Simulation summary

- AgCrF4(001) surface [No. 14], terminated by F over F and AgCr: r²SCAN+U γ_surf 0.82 J m⁻²